Calculated properties

Si impurity at the Σ9 (221)[1-10] symmetric tilt grain boundary in body-centered cubic Mo (1 solute atom per 0.89 nm²) was studied in r2SCAN (remark: not checked against measurements), where its solute segregation energy at the fracture surface, lowest-energy site of both surfaces, relative to a substitutional site in bulk Mo (negative means attraction to the surface) equals -1.45 eV.
silicon segregated at the Mo(110)∥TiN(001) coincidence interface (A = 0.84 nm² per solute, coincidence lattice of 12:10 surface meshes, azimuthal rotation 26.2°, TiN strained by -1.9% and -4.1%) was studied in r2SCAN (remark: not checked against measurements; an idealized interface, with no sites tried inside the TiN; the fracture surfaces are metastable), where its fracture-surface segregation energy of a solute in Mo, from a bulk substitutional site to the Mo fracture surface, negative if bound equals -2.50 eV.